We ran r²SCAN on an extra O atom in amorphous Mo36Si18N46 (mean over cells, at the most stable site) (remark: a most stable site has a host atom moved to another place, and a lower one may have been missed; a learned potential made the glass) and found that its first-neighbour distance of O is 1.65 Å and its coordination number of O is 3. When one additional O atom incorporated in an amorphous Pd80Si20 matrix (mean of the values at each cell's most stable position) is calculated with r²SCAN (remark: a learned potential made the glass), the first-neighbour distance of O is 1.66 Å and the coordination number of O is 4. We ran r²SCAN on one additional O atom incorporated in an amorphous Zr41Si11N48 matrix (mean of the values at each cell's most stable position) (remark: a most stable site has a host atom moved to another place, and a lower one may have been missed; a learned potential made the glass) and found that its first-neighbour distance of O is 1.85 Å and its coordination number of O is 3.7.